DFT results

[r²SCAN with semicore states] amorphous In-Ga-Zn-O (In:Ga:Zn = 2:1:1), O atom (bonded to 3 In and 1 Ga at 1.87 to 2.53 Å), defect-free, quenched sample 2 (remark: such values missed their lab check; a learned potential made the glass): nuclear quadrupole coupling constant C_Q of ¹⁷O = 2.51 MHz